Computed values

With PBE0-D3(BJ)//ωB97X-D3(BJ), we obtain for the gas-phase protolysis Nb(CH3)3Cl2 + CH3OH → Nb(CH3O)(CH3)3Cl + HCl (remark: the same calculation in ωB97M-V missed its lab check on activation energies) an enthalpy of activation at 298 K (singlet pathway, from separated reactants) of 14.1 kJ mol⁻¹.